First-principles data

r2SCAN+rVV10 gives As3Ce2Cs (P-3m1, no. 164) a calculated energy band gap of 0.70 eV.

HSE06 predicts that Ac2O2Te (I4/mmm) has a calculated energy band gap of 2.94 eV.

HSE06 gives Cs2BiF5 (Cmcm) a calculated energy band gap of 6.56 eV.

HSE06 gives CuScTe2 (I-42d, no. 122) a calculated energy band gap of 1.84 eV.

HSE06 predicts that Br4KLu (P2/c, no. 13) has a calculated energy band gap of 5.70 eV.

PBE predicts that NiScY (Fmmm, no. 69) has a calculated energy band gap of 0.00 eV.

HSE06 gives Ga2O8TeZr (P2, no. 3) a calculated energy band gap of 3.87 eV.

r2SCAN+rVV10 gives Br6Cs2LiSc (P-6m2, no. 187) a calculated energy band gap of 2.32 eV.